Relaxed structures from a DFT study of a Ga vacancy near the interface of SiO2 on GaN(1-100)

They can include metastable forms and reference structures, such as a clean host or a free molecule. Learned potentials proposed many of the starting structures, and made any amorphous part.

A periodic cell (Ga79H4N80O70Si35, net moment 3 μB), relaxed in r2SCAN:
268
Lattice="12.7344 0 0 0 10.3688 0 -0.7418 0.9081 25.2844" pbc="T T T"
N 10.899 4.705 0.386
Ga 10.912 2.731 0.585
N 1.418 4.753 0.626
N 4.583 4.845 0.628
Ga 10.937 7.944 0.636
Ga 1.407 8.047 0.596
N 10.858 9.894 0.636
N 1.475 10.035 0.592
Ga 1.411 2.799 0.678
N 7.715 4.615 0.676
Ga 7.74 8.02 0.682
Ga 4.604 2.888 0.805
Ga 4.559 8.063 0.805
N 4.63 10.018 0.826
Ga 7.747 2.708 0.949
N 7.705 9.988 0.898
Ga 12.488 5.436 1.405
Ga 12.528 0.236 1.483
Ga 9.355 5.373 1.525
N 12.518 2.182 1.562
Ga 2.972 5.48 1.589
N 9.347 7.316 1.607
N 12.556 7.38 1.566
Ga 9.355 0.21 1.719
Ga 2.993 0.287 1.69
N 2.988 2.238 1.682
N 9.421 2.151 1.724
Ga 6.184 5.425 1.653
N 2.926 7.423 1.672
N 6.168 7.371 1.683
Ga 6.157 0.272 1.836
N 6.124 2.211 1.835
N -0.054 4.725 3.215
N 9.218 4.726 3.329
Ga 12.504 2.811 3.411
N 2.973 4.814 3.434
Ga 9.336 7.943 3.447
Ga 12.559 7.991 3.4
N 12.54 9.97 3.364
Ga 9.394 2.833 3.524
Ga 2.968 2.858 3.502
N 6.152 4.805 3.498
Ga 2.95 8.027 3.5
Ga 6.161 8.001 3.521
N 9.351 9.921 3.52
N 2.973 9.983 3.498
Ga 6.161 2.857 3.61
N 6.153 9.95 3.609
Ga 1.358 0.248 4.369
Ga 10.968 0.2 4.378
N 1.36 2.202 4.38
N 10.97 2.171 4.412
Ga 1.346 5.442 4.353
Ga 4.55 5.446 4.402
Ga 7.786 5.429 4.401
N 1.365 7.384 4.415
N 4.544 7.39 4.427
N 7.761 7.368 4.425
N 10.964 7.564 4.393
Ga 7.776 0.227 4.453
Ga 4.545 0.252 4.457
N 4.542 2.205 4.457
N 7.786 2.183 4.451
Ga 1.362 2.833 6.217
Ga 10.942 2.806 6.233
N 1.368 4.791 6.194
N 4.557 4.796 6.24
N 7.754 4.784 6.238
N 1.371 9.974 6.213
N 10.952 9.961 6.234
Ga 4.554 2.843 6.273
Ga 7.769 2.829 6.271
Ga 1.374 8.024 6.25
Ga 4.548 8.021 6.268
Ga 7.756 8.014 6.259
Ga 10.957 7.996 6.269
N 4.546 9.97 6.275
N 7.758 9.961 6.278
N 10.932 4.717 6.431
N 2.95 2.197 7.147
Ga 2.955 5.434 7.141
N -0.208 2.181 7.16
N 6.162 2.197 7.167
N 9.353 2.181 7.188
Ga -0.187 5.441 7.158
Ga 6.159 5.428 7.155
Ga 9.322 5.434 7.172
N -0.188 7.383 7.216
N 2.953 7.386 7.204
N 6.148 7.378 7.172
N 9.357 7.376 7.17
Ga -0.201 10.599 7.164
Ga 2.949 10.612 7.164
Ga 6.15 10.609 7.165
Ga 9.359 10.598 7.165
Ga -0.224 2.834 8.982
Ga 2.958 2.836 8.97
Ga 6.164 2.84 8.995
Ga 9.341 2.832 9.023
N -0.214 4.792 9.006
N 2.953 4.794 8.975
N 6.165 4.793 8.997
N 9.34 4.783 9.018
Ga 6.141 8.017 9.01
Ga 9.366 8.016 9.001
N -0.205 9.963 8.998
N 2.954 9.97 8.994
N 6.143 9.966 8.988
N 9.351 9.969 8.998
Ga -0.177 8.016 9.071
Ga 2.955 8.025 9.061
N 1.368 2.176 9.864
N 4.563 2.184 9.867
N 10.932 2.199 9.944
Ga 4.555 5.44 9.881
Ga 7.757 5.406 9.95
Ga 1.375 5.455 9.921
N 7.759 7.358 9.869
Ga 1.379 10.581 9.943
Ga 4.548 10.593 9.912
Ga 7.735 10.623 9.881
Ga 10.945 10.608 9.915
N 7.739 2.21 9.956
Ga 10.928 5.41 9.955
N 4.548 7.39 9.986
N 10.952 7.364 9.957
N 1.403 7.399 10.089
Ga 1.374 2.867 11.642
Ga 4.548 2.845 11.666
N 1.359 4.83 11.728
N 4.557 4.802 11.685
Ga 7.769 8.034 11.654
N 4.528 9.957 11.733
N 7.719 9.978 11.681
N 10.946 9.951 11.731
Ga 7.71 2.832 11.818
Ga 10.938 2.847 11.782
N 7.78 4.774 11.807
N 10.905 4.794 11.808
Ga 10.955 8.002 11.779
N 1.383 9.931 11.767
Ga 4.571 8.023 11.852
Ga 1.411 8.012 12.025
N 2.947 2.225 12.524
N -0.167 2.145 12.616
N 9.335 2.146 12.648
N 6.246 7.332 12.619
Ga 9.323 10.582 12.601
N 6.085 2.139 12.721
Ga 2.981 5.411 12.664
Ga 6.141 5.377 12.663
N 9.318 7.419 12.657
Ga -0.205 10.545 12.7
Ga 6.13 10.545 12.672
Ga 2.958 10.613 12.726
Ga -0.218 5.367 12.759
Ga 9.339 5.437 12.814
N -0.245 7.32 12.914
N 3.098 7.366 13.118
H 9.364 2.423 13.632
Si 0.032 2.757 14.249
Si 2.891 2.859 14.169
O 2.882 4.446 14.166
O 5.983 4.406 14.192
O 6.092 9.537 14.197
O 9.163 9.773 14.198
H 2.883 10.279 14.202
Si 5.753 2.832 14.328
O -0.193 4.339 14.262
Si 6.37 7.965 14.266
Si 9.217 8.177 14.265
O -0.229 9.614 14.277
Si 12.149 8.073 14.521
O 9.463 5.021 14.587
O 1.503 2.294 14.786
O 4.27 2.348 14.826
Si 3.63 7.477 14.899
O 7.828 7.596 14.899
O 5.209 7.076 14.958
O 10.605 7.748 14.95
O 11.641 1.921 15.054
O 6.679 2.138 15.419
O 3.68 8.916 15.69
O 0.17 7.378 15.76
O 2.851 6.443 15.861
Si 9.358 4.707 16.161
O 7.9 4.125 16.513
Si 11.369 2.293 16.601
O 10.387 3.544 16.612
Si 7.272 2.687 16.814
O 8.254 1.466 17.129
O 9.606 5.886 17.236
O 0.043 2.716 17.257
Si 3.897 9.17 17.294
O 10.783 1.034 17.422
Si 0.098 7.594 17.379
Si 2.785 6.419 17.494
O 0.402 9.174 17.566
O 2.799 10.305 17.665
O 1.243 6.595 17.949
O 3.631 7.716 17.978
O 5.293 9.635 18
O 6.287 2.929 18.053
Si 9.36 1.073 18.196
O 3.419 5.101 18.176
O 11.476 7.303 18.185
Si 1.435 9.996 18.485
Si 10.116 6.543 18.616
Si 0.427 2.51 18.812
O 9.032 10.019 18.805
O 0.809 0.971 19.077
O 1.633 3.476 19.133
O 8.935 7.508 19.142
O 9.391 2.236 19.325
Si 3.103 4.017 19.35
O 4.14 2.789 19.365
Si 5.728 2.553 19.511
Si 5.63 9.845 19.602
O 11.929 2.942 19.741
O 1.82 9.003 19.676
Si 8.553 8.898 19.846
O 6.042 1.016 19.854
O 10.436 5.593 19.914
O 6.939 8.979 20.051
Si 10.581 2.393 20.419
O 4.308 9.546 20.512
O 6.372 3.435 20.714
O 3.152 4.648 20.827
Si 2.909 8.763 20.824
O 10.889 0.908 20.945
O 3.285 7.212 20.883
O 8.161 5.336 21.138
O 5.478 5.846 21.215
O 9.423 9.092 21.218
Si 9.761 5.081 21.306
O 10.079 3.497 21.478
Si 6.684 4.799 21.522
Si 3.879 5.887 21.523
O 12.063 8.986 21.768
Si 10.716 9.909 21.788
O 2.07 9.14 22.144
O 10.352 5.774 22.682
Si 0.588 9.289 22.783
O 6.692 4.674 23.145
O 3.477 5.809 23.102
O 0.326 10.877 23.106
O 10.538 10.427 23.303
O 2.642 0.895 23.838
O 8.219 11.052 23.817
O 8.268 6.602 23.916
O 5.439 11.086 23.884
Si 9.874 6.47 24.076
O 5.632 6.824 24.112
O 0.55 8.427 24.147
Si 6.897 5.85 24.231
Si 9.754 1.042 24.277
Si 1.107 1.292 24.253
O 10.103 2.605 24.352
O 0.798 2.855 24.359
Si 4.043 6.632 24.363
O 10.435 7.931 24.352
Si 6.871 1.182 24.543
Si 4.04 1.311 24.5
O 4.083 2.906 24.545
O 3.482 8.113 24.518
H 7.041 8.732 24.458
O 6.969 2.754 24.666
H 0.732 5.987 24.941

A periodic cell (Ga79H4N80O70Si35, charge +1, net moment 4 μB), relaxed in r2SCAN:
268
Lattice="12.7344 0 0 0 10.3688 0 -0.7418 0.9081 25.2844" pbc="T T T"
N 10.901 4.705 0.377
Ga 10.914 2.73 0.572
N 1.426 4.754 0.609
N 4.583 4.847 0.62
Ga 10.941 7.954 0.622
Ga 1.416 8.054 0.583
N 10.86 9.899 0.63
N 1.477 10.038 0.587
Ga 1.419 2.799 0.662
N 7.708 4.615 0.667
Ga 7.735 8.027 0.674
Ga 4.603 2.89 0.793
Ga 4.558 8.069 0.796
N 4.631 10.021 0.82
Ga 7.739 2.706 0.933
N 7.705 9.991 0.891
Ga 12.499 5.451 1.355
Ga 12.533 0.24 1.466
Ga 9.342 5.387 1.457
N 12.521 2.188 1.553
Ga 6.176 5.432 1.639
Ga 2.978 5.486 1.577
N 9.354 7.319 1.606
N 12.556 7.386 1.563
Ga 9.355 0.212 1.703
Ga 2.995 0.29 1.682
N 2.988 2.241 1.676
N 9.418 2.156 1.714
N 2.927 7.427 1.671
N 6.17 7.376 1.679
Ga 6.156 0.274 1.828
N 6.123 2.214 1.829
N -0.007 4.719 3.182
N 9.139 4.704 3.281
Ga 12.519 2.789 3.401
N 2.977 4.815 3.425
Ga 9.32 7.97 3.434
Ga 12.579 8.017 3.387
N 12.542 9.988 3.36
Ga 9.383 2.791 3.518
Ga 2.974 2.857 3.496
N 6.149 4.806 3.487
Ga 2.956 8.034 3.495
Ga 6.155 8.009 3.515
N 9.353 9.939 3.515
N 2.974 9.989 3.493
Ga 6.154 2.854 3.604
N 6.154 9.955 3.604
Ga 10.972 0.209 4.379
Ga 1.368 0.252 4.373
N 1.364 2.207 4.379
N 10.973 2.196 4.413
Ga 7.738 5.448 4.418
Ga 1.378 5.455 4.36
Ga 4.548 5.452 4.404
N 1.364 7.391 4.414
N 4.545 7.394 4.425
N 7.763 7.377 4.424
N 10.966 7.628 4.394
Ga 7.768 0.229 4.456
Ga 4.545 0.255 4.458
N 4.542 2.209 4.456
N 7.782 2.189 4.45
Ga 1.366 2.836 6.222
N 1.368 4.797 6.191
N 4.559 4.8 6.236
N 7.756 4.79 6.238
N 1.373 9.98 6.212
N 10.953 9.978 6.233
Ga 4.554 2.845 6.276
Ga 7.767 2.831 6.278
Ga 10.944 2.788 6.253
Ga 1.38 8.033 6.256
Ga 4.548 8.026 6.272
Ga 7.754 8.024 6.267
Ga 10.96 8.02 6.297
N 4.547 9.974 6.273
N 7.758 9.968 6.277
N 10.934 4.712 6.479
N 2.951 2.201 7.147
Ga 2.96 5.438 7.149
N -0.204 2.184 7.164
N 6.163 2.201 7.167
N 9.351 2.185 7.191
Ga 6.153 5.433 7.167
Ga 9.305 5.447 7.198
Ga -0.167 5.453 7.182
N -0.186 7.391 7.217
N 2.954 7.389 7.203
N 6.149 7.382 7.171
N 9.358 7.384 7.17
Ga -0.192 10.603 7.175
Ga 2.953 10.616 7.171
Ga 6.148 10.613 7.172
Ga 9.354 10.603 7.175
Ga -0.222 2.832 8.996
Ga 2.959 2.837 8.977
Ga 6.163 2.84 9.003
Ga 9.34 2.831 9.037
N -0.215 4.792 9.011
N 2.953 4.796 8.975
N 6.166 4.794 8.998
N 9.341 4.784 9.024
Ga 6.14 8.019 9.019
Ga 9.366 8.02 9.016
N -0.204 9.965 9.001
N 2.954 9.972 8.994
N 6.144 9.968 8.989
N 9.352 9.972 9
Ga -0.174 8.021 9.087
Ga 2.957 8.028 9.069
N 1.37 2.176 9.868
N 4.563 2.185 9.869
N 10.933 2.201 9.947
Ga 4.555 5.441 9.89
Ga 1.381 5.458 9.932
N 7.759 7.359 9.871
Ga 4.549 10.594 9.921
Ga 7.733 10.624 9.891
Ga 10.945 10.61 9.926
N 7.738 2.21 9.959
Ga 7.753 5.408 9.963
Ga 10.928 5.413 9.97
N 4.549 7.391 9.986
N 10.953 7.366 9.96
Ga 1.382 10.581 9.953
N 1.405 7.4 10.091
Ga 4.548 2.843 11.673
Ga 1.375 2.865 11.651
N 1.358 4.828 11.731
N 4.557 4.801 11.688
Ga 7.769 8.033 11.663
N 4.528 9.956 11.736
N 7.72 9.977 11.684
N 10.946 9.951 11.735
Ga 7.708 2.831 11.829
Ga 10.939 2.846 11.793
N 7.779 4.773 11.81
N 10.905 4.793 11.812
Ga 10.956 8.002 11.791
N 1.383 9.93 11.771
Ga 4.571 8.022 11.861
Ga 1.413 8.012 12.041
N 2.948 2.222 12.528
N -0.166 2.144 12.619
N 6.246 7.331 12.62
Ga 9.323 10.581 12.61
N 6.084 2.137 12.723
N 9.334 2.145 12.652
Ga 2.982 5.411 12.672
Ga 6.14 5.376 12.671
N 9.318 7.417 12.659
Ga -0.205 10.545 12.709
Ga 6.13 10.543 12.68
Ga 2.959 10.612 12.735
Ga -0.217 5.366 12.768
Ga 9.338 5.436 12.823
N -0.244 7.319 12.918
N 3.096 7.365 13.119
H 9.363 2.423 13.636
Si 2.89 2.855 14.176
O 2.879 4.443 14.169
O 5.984 4.402 14.195
O 6.09 9.533 14.2
O 9.16 9.769 14.203
H 2.885 10.271 14.209
Si 0.03 2.754 14.256
Si 5.754 2.829 14.334
O -0.193 4.337 14.266
Si 6.369 7.961 14.272
Si 9.216 8.174 14.272
O -0.228 9.611 14.28
Si 12.15 8.07 14.529
O 9.461 5.008 14.587
O 1.502 2.288 14.788
O 4.271 2.344 14.829
Si 3.629 7.474 14.909
O 7.827 7.59 14.901
O 5.207 7.068 14.956
O 10.605 7.743 14.952
O 11.637 1.917 15.054
O 6.683 2.129 15.416
O 3.684 8.914 15.693
O 0.171 7.374 15.764
O 2.848 6.44 15.866
Si 9.355 4.697 16.164
O 7.898 4.114 16.516
Si 11.366 2.286 16.603
O 10.385 3.537 16.615
Si 7.274 2.673 16.815
O 8.254 1.45 17.125
O 9.603 5.885 17.228
O 0.043 2.709 17.253
Si 3.896 9.169 17.3
O 10.784 1.025 17.423
Si 0.097 7.592 17.385
Si 2.783 6.417 17.501
O 0.399 9.173 17.568
O 2.797 10.303 17.667
O 1.24 6.594 17.955
O 3.628 7.715 17.982
O 5.292 9.632 18.005
O 6.287 2.912 18.053
Si 9.359 1.06 18.194
O 3.419 5.099 18.181
O 11.472 7.302 18.186
Si 1.432 9.997 18.485
Si 10.113 6.538 18.609
Si 0.424 2.51 18.81
O 9.036 10.006 18.806
O 0.809 0.973 19.08
O 1.623 3.483 19.137
O 8.93 7.495 19.146
O 9.386 2.223 19.325
Si 3.1 4.007 19.346
O 4.13 2.774 19.351
Si 5.718 2.541 19.507
Si 5.628 9.837 19.607
O 11.922 2.938 19.738
O 1.813 9.007 19.679
Si 8.55 8.887 19.845
O 6.034 1.009 19.868
O 10.433 5.579 19.903
O 6.938 8.972 20.056
Si 10.577 2.384 20.413
O 4.308 9.528 20.519
O 6.354 3.436 20.709
O 3.166 4.626 20.83
Si 2.904 8.753 20.819
O 3.262 7.197 20.875
O 10.889 0.903 20.951
O 8.157 5.33 21.137
O 5.478 5.858 21.214
O 9.421 9.082 21.221
Si 9.757 5.068 21.29
O 10.072 3.487 21.477
Si 6.675 4.799 21.508
Si 3.875 5.88 21.511
O 12.061 8.974 21.767
Si 10.714 9.899 21.78
O 2.071 9.127 22.148
O 10.348 5.769 22.669
Si 0.588 9.277 22.775
O 6.684 4.678 23.138
O 3.48 5.807 23.097
O 0.325 10.866 23.104
O 10.541 10.413 23.304
O 2.644 0.894 23.832
O 8.222 11.049 23.811
O 8.268 6.608 23.927
O 5.44 11.082 23.879
Si 9.876 6.471 24.052
O 5.631 6.839 24.116
O 0.545 8.418 24.147
Si 1.108 1.29 24.238
Si 6.89 5.855 24.213
Si 9.758 1.04 24.261
O 10.107 2.604 24.346
O 0.796 2.852 24.349
Si 4.04 6.636 24.35
O 10.445 7.923 24.353
Si 6.873 1.182 24.529
Si 4.042 1.311 24.489
O 4.09 2.906 24.539
O 3.474 8.115 24.518
H 7.069 8.727 24.455
O 6.975 2.754 24.654
H 0.748 5.987 24.923

A periodic cell (Ga79H4N80O70Si35, charge +3), relaxed in r2SCAN:
268
Lattice="12.7344 0 0 0 10.3688 0 -0.7418 0.9081 25.2844" pbc="T T T"
N 10.876 4.694 0.371
Ga 10.915 2.697 0.566
N 7.747 4.631 0.628
N 1.432 4.766 0.6
N 4.615 4.872 0.603
Ga 10.982 7.964 0.649
Ga 1.41 8.056 0.587
N 10.863 9.893 0.639
N 1.476 10.041 0.589
Ga 1.412 2.811 0.659
Ga 4.601 2.899 0.77
Ga 4.521 8.1 0.814
N 4.628 10.037 0.823
Ga 7.759 2.702 0.905
N 7.697 9.961 0.881
Ga 7.735 8.092 1.077
Ga 12.546 0.245 1.489
Ga 12.539 5.436 1.457
N 12.515 2.193 1.551
Ga 9.37 5.34 1.567
Ga 2.98 5.488 1.581
N 9.36 7.302 1.589
N 12.562 7.381 1.578
Ga 9.383 0.223 1.723
Ga 2.983 0.305 1.687
N 9.414 2.149 1.709
N 2.995 2.257 1.663
Ga 6.181 5.402 1.667
N 2.923 7.429 1.678
N 6.137 7.36 1.703
Ga 6.13 0.304 1.839
N 6.141 2.235 1.81
N -0.056 4.737 3.229
N 9.187 4.71 3.326
Ga 12.502 2.843 3.408
N 2.987 4.821 3.422
Ga 12.551 7.992 3.428
N 12.541 9.985 3.365
Ga 9.377 2.839 3.522
Ga 2.967 2.866 3.493
N 6.152 4.804 3.498
Ga 9.385 7.934 3.527
Ga 2.941 8.037 3.508
N 9.347 9.918 3.515
N 2.974 9.995 3.494
Ga 6.164 2.855 3.606
Ga 6.138 8.011 3.59
N 6.153 9.957 3.6
Ga 10.972 0.204 4.39
Ga 1.36 0.255 4.378
N 1.36 2.211 4.373
N 4.544 2.212 4.448
N 10.963 2.177 4.409
Ga 1.326 5.443 4.351
Ga 4.543 5.45 4.421
Ga 7.803 5.423 4.418
N 1.371 7.388 4.421
N 4.533 7.392 4.441
N 7.765 7.368 4.426
N 10.994 7.543 4.415
Ga 7.773 0.227 4.468
Ga 4.538 0.26 4.467
N 7.778 2.177 4.454
Ga 1.366 2.84 6.22
Ga 10.938 2.834 6.24
N 1.372 4.797 6.193
N 4.562 4.798 6.242
N 7.761 4.784 6.246
N 1.374 9.979 6.217
N 10.953 9.966 6.241
Ga 4.556 2.845 6.276
Ga 7.769 2.827 6.282
Ga 1.377 8.024 6.263
Ga 4.544 8.025 6.294
Ga 7.761 8.011 6.285
Ga 10.966 7.987 6.27
N 4.549 9.973 6.277
N 7.758 9.957 6.283
N 10.938 4.73 6.439
N 2.953 2.2 7.148
N -0.206 2.186 7.159
N 6.162 2.197 7.169
N 9.354 2.18 7.19
Ga -0.196 5.443 7.155
Ga 2.954 5.436 7.151
Ga 6.163 5.428 7.171
Ga 9.343 5.431 7.184
N -0.181 7.387 7.228
N 2.954 7.388 7.215
N 6.149 7.378 7.178
N 9.364 7.376 7.178
Ga -0.198 10.601 7.174
Ga 2.951 10.615 7.175
Ga 6.15 10.61 7.178
Ga 9.358 10.598 7.179
Ga -0.228 2.834 8.992
Ga 2.962 2.84 8.978
Ga 6.168 2.84 9.007
Ga 9.343 2.829 9.037
N -0.209 4.789 9.015
N 2.957 4.796 8.978
N 6.167 4.792 9.003
N 9.342 4.78 9.035
Ga 6.145 8.015 9.027
Ga 9.371 8.014 9.017
N -0.201 9.965 9.009
N 2.958 9.971 9.004
N 6.146 9.964 8.995
N 9.354 9.969 9.005
Ga -0.175 8.015 9.088
Ga 2.959 8.026 9.079
N 1.371 2.175 9.866
N 4.564 2.184 9.872
N 10.935 2.198 9.949
Ga 4.558 5.441 9.893
Ga 1.386 5.461 9.929
N 7.762 7.357 9.879
Ga 4.554 10.597 9.919
Ga 7.738 10.622 9.896
Ga 10.944 10.608 9.931
N 7.74 2.208 9.961
Ga 7.753 5.408 9.966
Ga 10.931 5.411 9.973
N 4.553 7.39 9.993
N 10.956 7.363 9.966
Ga 1.381 10.584 9.95
N 1.408 7.4 10.1
Ga 4.556 2.845 11.678
Ga 1.365 2.863 11.652
N 1.357 4.82 11.73
N 4.558 4.799 11.692
Ga 7.774 8.029 11.672
N 10.947 9.947 11.74
N 4.536 9.951 11.743
N 7.723 9.974 11.688
Ga 7.714 2.829 11.833
Ga 10.937 2.844 11.797
N 7.781 4.771 11.814
N 10.908 4.791 11.816
Ga 10.956 7.996 11.798
N 1.388 9.927 11.784
Ga 4.577 8.013 11.868
Ga 1.412 8.001 12.05
N 2.947 2.213 12.524
N -0.169 2.139 12.623
N 6.248 7.328 12.632
Ga 9.325 10.579 12.618
N 6.086 2.136 12.727
N 9.336 2.143 12.657
Ga 2.987 5.411 12.672
Ga 6.143 5.375 12.679
N 9.32 7.415 12.668
Ga -0.215 10.544 12.717
Ga 6.146 10.545 12.688
Ga 2.967 10.621 12.696
Ga -0.217 5.365 12.778
Ga 9.34 5.437 12.831
N -0.242 7.315 12.924
N 3.097 7.363 13.118
H 9.365 2.421 13.641
Si 2.884 2.851 14.18
O 2.861 4.438 14.164
O 5.975 4.4 14.199
O 6.086 9.534 14.203
O 9.157 9.77 14.209
H 2.929 10.237 14.199
Si 0.031 2.744 14.264
Si 5.753 2.825 14.343
O -0.18 4.329 14.269
Si 6.372 7.961 14.285
Si 9.218 8.174 14.283
O -0.208 9.607 14.282
Si 12.155 8.069 14.539
O 9.479 5.013 14.591
O 1.504 2.266 14.787
O 4.264 2.337 14.824
Si 3.623 7.474 14.909
O 7.829 7.591 14.912
O 5.202 7.081 14.972
O 10.609 7.749 14.959
O 11.644 1.913 15.072
O 6.669 2.121 15.431
O 3.661 8.937 15.67
O 0.177 7.375 15.773
O 2.844 6.442 15.866
Si 9.363 4.697 16.166
O 7.906 4.105 16.5
Si 11.379 2.295 16.621
O 10.397 3.544 16.625
Si 7.282 2.67 16.819
O 8.255 1.44 17.131
O 9.595 5.882 17.239
O 0.051 2.728 17.276
Si 3.888 9.193 17.289
O 10.795 1.034 17.442
Si 0.099 7.601 17.392
Si 2.783 6.427 17.503
O 0.389 9.185 17.572
O 2.784 10.321 17.651
O 1.246 6.61 17.967
O 3.635 7.732 17.96
O 5.281 9.661 18.004
O 6.313 2.927 18.07
Si 9.365 1.069 18.2
O 3.42 5.115 18.195
O 11.472 7.305 18.193
Si 1.425 10.011 18.481
Si 10.114 6.545 18.608
Si 0.432 2.522 18.832
O 9.056 10.022 18.843
O 0.81 0.982 19.093
O 1.63 3.493 19.178
O 8.93 7.498 19.156
O 9.384 2.242 19.324
O 4.146 2.792 19.363
Si 3.109 4.02 19.359
Si 5.73 2.55 19.512
Si 5.623 9.855 19.605
O 1.818 9.02 19.673
O 11.929 2.936 19.769
Si 8.543 8.891 19.844
O 6.046 1.021 19.883
O 10.437 5.592 19.917
O 6.93 8.977 20.06
Si 10.574 2.381 20.414
O 4.309 9.549 20.528
O 6.373 3.449 20.727
O 3.205 4.642 20.846
Si 2.902 8.774 20.816
O 3.275 7.219 20.872
O 10.852 0.891 20.953
O 8.167 5.378 21.183
O 5.513 5.901 21.215
Si 9.764 5.059 21.282
O 9.386 9.05 21.261
O 10.062 3.485 21.485
Si 6.683 4.818 21.496
Si 3.904 5.911 21.499
O 12.047 8.964 21.77
Si 10.702 9.887 21.778
O 2.064 9.126 22.149
O 10.309 5.758 22.704
Si 0.58 9.276 22.773
O 3.579 5.846 23.103
H 8.161 7.408 23.097
O 0.313 10.864 23.106
O 6.7 4.74 23.155
O 10.533 10.396 23.306
O 2.634 0.904 23.833
O 8.202 10.927 23.843
O 8.234 6.797 23.856
O 5.43 11.039 23.881
Si 9.993 6.449 24.112
O 0.529 8.418 24.149
Si 1.095 1.295 24.235
Si 6.827 5.891 24.238
O 5.685 7.005 24.151
Si 9.742 1.006 24.267
O 10.037 2.581 24.334
O 0.781 2.857 24.348
O 10.422 7.946 24.349
Si 4.063 6.706 24.357
Si 6.862 1.152 24.505
Si 4.035 1.308 24.481
O 4.128 2.902 24.526
O 3.474 8.169 24.518
O 6.997 2.718 24.631
H 0.742 6.013 24.919
